[rigid-ion Morse (force field)] magnesium scandium oxide Mg₂Sc₂O₅ in P6₃/mmc: Hill shear modulus = 45.41 GPa, VRH Young's modulus = 124.0 GPa, single-crystal elastic constant C11 = 245.2 GPa, single-crystal elastic constant C12 = 189.2 GPa, single-crystal elastic constant C13 = 72.35 GPa, single-crystal elastic constant C33 = 245.9 GPa
[PET-OMat-S (machine-learned potential)] Y₂CrMoCSi₂ in Cm: Hill shear modulus = 72.09 GPa, VRH Young's modulus = 183.8 GPa, Hill-averaged Poisson ratio = 0.275, longitudinal sound velocity v_l (polycrystalline) = 6.443 km s⁻¹, speed of sound (shear waves, polycrystal) = 3.591 km s⁻¹, Debye temperature derived from elastic moduli = 465.6 K
[MACE-MPA-0 (machine-learned potential)] magnesium nickel silicide MgNi₂Si₂ in Cmcm: Hill shear modulus = 28.26 GPa, VRH Young's modulus = 78.40 GPa, Hill-averaged Poisson ratio = 0.387, longitudinal sound velocity v_l (polycrystalline) = 5.782 km s⁻¹, speed of sound (shear waves, polycrystal) = 2.481 km s⁻¹, Debye temperature derived from elastic moduli = 343.8 K
[SevenNet-0 (machine-learned potential)] Ti-Cu-W-Ru compound Ti₂Cu₂WRu₃ in P4mm: Hill shear modulus = 39.18 GPa, VRH Young's modulus = 110.7 GPa, single-crystal elastic constant C11 = 234.4 GPa, single-crystal elastic constant C12 = 194.7 GPa, single-crystal elastic constant C13 = 202.1 GPa, single-crystal elastic constant C33 = 243.2 GPa
[SevenNet-0 (machine-learned potential)] NdSCl in P4/nmm: Hill shear modulus = 26.29 GPa, VRH Young's modulus = 70.24 GPa, single-crystal elastic constant C11 = 94.88 GPa, single-crystal elastic constant C12 = 51.05 GPa, single-crystal elastic constant C13 = 54.00 GPa, single-crystal elastic constant C33 = 149.8 GPa
[SevenNet-0 (machine-learned potential)] magnesium molybdenum nitride MgMoN₂ in R3̄m: Hill shear modulus = 92.16 GPa, VRH Young's modulus = 252.2 GPa, single-crystal elastic constant C11 = 401.8 GPa, single-crystal elastic constant C12 = 243.1 GPa, single-crystal elastic constant C13 = 267.1 GPa, single-crystal elastic constant C33 = 568.0 GPa
[MACE-MPA-0 (machine-learned potential)] cesium titanium oxide Cs₄TiO₄ in C2/m (remark: doubtful: it relaxed to a cell whose proportions differ from the given one's by over 8%): Hill shear modulus = 5.87 GPa, VRH Young's modulus = 15.70 GPa, Hill-averaged Poisson ratio = 0.337, longitudinal sound velocity v_l (polycrystalline) = 2.364 km s⁻¹, speed of sound (shear waves, polycrystal) = 1.173 km s⁻¹, Debye temperature derived from elastic moduli = 129.3 K
[SevenNet-l3i5 (machine-learned potential)] Li₃TeS₃F in R3m: Hill shear modulus = 6.03 GPa, VRH Young's modulus = 16.27 GPa, single-crystal elastic constant C11 = 42.78 GPa, single-crystal elastic constant C12 = 16.75 GPa, single-crystal elastic constant C13 = 6.07 GPa, single-crystal elastic constant C33 = 26.57 GPa
[r2SCAN] Ac₂SeH₄ in R3̄m, constrained to the Ac₂SH₄ lattice: Hill shear modulus = 42.36 GPa, VRH Young's modulus = 107.2 GPa, single-crystal elastic constant C11 = 150.6 GPa, single-crystal elastic constant C12 = 47.44 GPa, single-crystal elastic constant C13 = 37.81 GPa
[PET-OMAD-S (machine-learned potential)] lanthanum copper zinc silicide LaCuZn₂Si in Imm2: Hill shear modulus = 41.18 GPa, VRH Young's modulus = 106.8 GPa, Hill-averaged Poisson ratio = 0.297, longitudinal sound velocity v_l (polycrystalline) = 4.574 km s⁻¹, speed of sound (shear waves, polycrystal) = 2.458 km s⁻¹, Debye temperature derived from elastic moduli = 314.1 K
[PET-OMAD-S (machine-learned potential)] ordered In₀.₅Sc₀.₅N in Pmc2₁: Hill shear modulus = 42.35 GPa, VRH Young's modulus = 115.1 GPa, Hill-averaged Poisson ratio = 0.359, longitudinal sound velocity v_l (polycrystalline) = 6.047 km s⁻¹, speed of sound (shear waves, polycrystal) = 2.834 km s⁻¹, Debye temperature derived from elastic moduli = 387.0 K
[WC] strontium silver antimonide Sr₂AgSb in Fm3̄m: Hill shear modulus = 24.94 GPa, VRH Young's modulus = 61.59 GPa, single-crystal elastic constant C11 = 76.79 GPa, single-crystal elastic constant C12 = 19.69 GPa, single-crystal elastic constant C44 = 22.78 GPa, Hill-averaged Poisson ratio = 0.235
[PET-OMAD-S (machine-learned potential)] Nb-Pt-Pd compound NbPt₅Pd₂ in I4/mmm: Hill shear modulus = 81.26 GPa, VRH Young's modulus = 218.7 GPa, single-crystal elastic constant C11 = 316.3 GPa, single-crystal elastic constant C12 = 195.5 GPa, single-crystal elastic constant C13 = 197.0 GPa, single-crystal elastic constant C33 = 309.5 GPa
[SevenNet-l3i5 (machine-learned potential)] Cu3RuF7 in Cm: Hill shear modulus = 12.69 GPa, VRH Young's modulus = 30.84 GPa, Hill-averaged Poisson ratio = 0.215, longitudinal sound velocity v_l (polycrystalline) = 2.656 km s⁻¹, speed of sound (shear waves, polycrystal) = 1.600 km s⁻¹, Debye temperature derived from elastic moduli = 224.4 K
[MACE-MPA-0 (machine-learned potential)] indium telluride InTe in Fm3̄m: Hill shear modulus = 14.99 GPa, VRH Young's modulus = 39.46 GPa, single-crystal elastic constant C11 = 66.46 GPa, single-crystal elastic constant C12 = 20.54 GPa, single-crystal elastic constant C44 = 11.19 GPa, Hill-averaged Poisson ratio = 0.317
[r2SCAN] Fe-Al compound Fe₇Al in I4/mmm (remark: doubtful): Hill shear modulus = 67.22 GPa, VRH Young's modulus = 177.9 GPa, single-crystal elastic constant C11 = 292.7 GPa, single-crystal elastic constant C12 = 83.02 GPa, single-crystal elastic constant C13 = 133.4 GPa, single-crystal elastic constant C33 = 229.0 GPa
[LDA] GeS2 in P42/nmc: Hill shear modulus = 21.25 GPa, VRH Young's modulus = 54.36 GPa, single-crystal elastic constant C11 = 161.7 GPa, single-crystal elastic constant C12 = 2.46 GPa, single-crystal elastic constant C13 = 19.84 GPa; vs lab value: GeS2 (amorphous): shear modulus 8.9 GPa, Young's modulus 20 GPa
[MACE-MPA-0 (machine-learned potential)] SnSi7C2 in Cm: Hill shear modulus = 40.81 GPa, VRH Young's modulus = 106.1 GPa, Hill-averaged Poisson ratio = 0.300, Vickers hardness H_V from an empirical formula = 6.162 GPa, longitudinal sound velocity v_l (polycrystalline) = 6.609 km s⁻¹, speed of sound (shear waves, polycrystal) = 3.535 km s⁻¹
[PET-OMat-S (machine-learned potential)] LuZrN2 in P4/mmm: Hill shear modulus = 149.7 GPa, VRH Young's modulus = 361.9 GPa, single-crystal elastic constant C11 = 393.9 GPa, single-crystal elastic constant C12 = 133.2 GPa, single-crystal elastic constant C13 = 92.69 GPa, single-crystal elastic constant C33 = 438.7 GPa
[SevenNet-0 (machine-learned potential)] Ti-Co-Au compound Ti₄CoAu in P4/mmm: Hill shear modulus = 29.42 GPa, VRH Young's modulus = 82.95 GPa, single-crystal elastic constant C11 = 184.2 GPa, single-crystal elastic constant C12 = 131.3 GPa, single-crystal elastic constant C13 = 143.0 GPa, single-crystal elastic constant C33 = 177.2 GPa
[PET-MAD-S 1.6 (machine-learned potential)] zirconium copper phosphide Zr₆CuP₂ in P6̄2m: Hill shear modulus = 64.46 GPa, VRH Young's modulus = 165.1 GPa, single-crystal elastic constant C11 = 206.2 GPa, single-crystal elastic constant C12 = 74.33 GPa, single-crystal elastic constant C13 = 96.87 GPa, single-crystal elastic constant C33 = 180.4 GPa
[r2SCAN] lead magnesium tin selenide PbMgSn₂Se₄ in Cmmm: Hill shear modulus = 29.44 GPa, VRH Young's modulus = 75.07 GPa, Hill-averaged Poisson ratio = 0.275, longitudinal sound velocity v_l (polycrystalline) = 3.900 km s⁻¹, speed of sound (shear waves, polycrystal) = 2.172 km s⁻¹, Debye temperature derived from elastic moduli = 242.7 K
[SevenNet-l3i5 (machine-learned potential)] barium bismuth arsenide Ba₃BiAs₄ in Immm: Hill shear modulus = 14.44 GPa, VRH Young's modulus = 38.08 GPa, Hill-averaged Poisson ratio = 0.318, longitudinal sound velocity v_l (polycrystalline) = 3.111 km s⁻¹, speed of sound (shear waves, polycrystal) = 1.607 km s⁻¹, Debye temperature derived from elastic moduli = 165.1 K
[PET-OMat-S (machine-learned potential)] RuAg6Pd2 in Immm: Hill shear modulus = 34.36 GPa, VRH Young's modulus = 93.80 GPa, Hill-averaged Poisson ratio = 0.365, longitudinal sound velocity v_l (polycrystalline) = 3.913 km s⁻¹, speed of sound (shear waves, polycrystal) = 1.805 km s⁻¹, Debye temperature derived from elastic moduli = 236.3 K